Simulation summary

We ran r²SCAN on a Zn atom (bonded to 4 O; 2.68 Å from the defect) at an O vacancy holding one H (charge -1; as H on metal; the missing O was bonded to 3 In; nearest metals In at 1.6 Å, In at 2.1 Å, In at 2.2 Å, Ga at 2.9 Å and Ga at 3.5 Å) in amorphous InGaZnO₄ quenched at 3 K/ps (remark: not checked against measurements; a learned potential made the glass; metals trap two of the electrons, and in HSE06 such forms are almost never as stable as charge +1; without the cell's charged background, about 0.2 eV higher per unit of positive charge; with the core hole its sign may differ) and found that its initial-state chemical shift of the Zn 1s binding energy from its mean in the defect-free film is 0.56 eV and its defect-induced initial-state shift in the Zn 1s binding energy of the same atom is 0.08 eV.